First-principles data

the (0 1 0) SnHfO$_{4}$ surface in No. 65 (film 6.8 angstroms in thickness) was studied in PET-OMat-S (machine-learned potential), where its γ$_{surf}$ equals 0.94 J/m^2.

Within DFT-PBE, the (11$\bar{2}$0) NiMgO$_{2}$ surface in No. 166 (film 8.9 angstroms in thickness) (remark: doubtful: it includes the strain energy of another functional's geometry) is found to have a γ$_{surf}$ of 2.05 J/m^2.

Within WC, NiCu$_{3}$ in No. 221 is found to have a N(E) within ~0.2 eV of E$_{F}$ of 0.524 states/eV per atom.

Within DFT-PBE, the (0 0 1) cubic NbC surface (film 11.2 angstroms in thickness) is found to have an average nearest-neighbor distance of 2.185 Å, a film thickness (nucleus to nucleus) of 9.083 Å and a shortest interatomic contact of 2.102 Å.

the (0 0 1) Co$_{4}$Fe surface in No. 12 (film 5.3 angstroms in thickness) was studied in DFT-PBE, where its N(E) within ~0.2 eV of E$_{F}$ equals 1.151 states/eV per atom, its spin polarization around the Fermi energy equals -67.35 % and its maximum local spin moment equals 2.385 Bohr magnetons.

Within DFT-PBE, the (0 1 0) Mo$_{4}$W surface in No. 69 (film 8.9 angstroms in thickness) is found to have a WF of 4.34 eV.

Within mBJ, substitutional Sn on the Al site (site 1 of 4) in Al$_{4}$PAs$_{3}$ in No. 160 (+3% biaxial strain in the (0001) plane (cubic {111}), 1 in 16 substituted) (remark: doubtful: the moment doesn't fit the electron count, so bands are partly filled on this k-mesh) is found to have a total magnetic moment per cell of 0.756 Bohr magnetons and a maximum local spin moment of 0.132 Bohr magnetons.

GaAlSr$_{6}$N$_{6}$ in No. 174 was studied in DFT-PBE (remark: doubtful), where its harmonic mean of the directional hole effective masses equals 1.605 m₀.